Computed values

According to DFT (r2SCAN), Ga1 Pd9 Sb2 (space group P4/mmm) has an absorption cross section per unit volume of a small sphere in water from 400 to 700 nm of 12 μm²/μm³ and an absorption cross section per unit volume of a small sphere in water from 700 to 1350 nm of 2.8 μm²/μm³.
At the r²SCAN+rVV10 level, C8H13F2N3O3S (space group P21) shows a cell volume per atom of 8.6 Å³/atom.
According to DFT (r2SCAN), Cu1 Pd5 Zr6 (space group P-1) has a mean atoms-in-molecules (AIM) charge on Zr of 1.43 e, a mean atoms-in-molecules (AIM) charge on Pd of -1.51 e and a mean atoms-in-molecules (AIM) charge on Cu of -1.00 e.
According to r²SCAN+U, Li3 O4 W1 (space group P-1) has a computed smallest direct band-gap energy E_g,dir of 1.80 eV, a computed band gap including spin-orbit coupling of 1.64 eV and a computed direct gap E_g,dir with spin-orbit coupling included of 1.76 eV.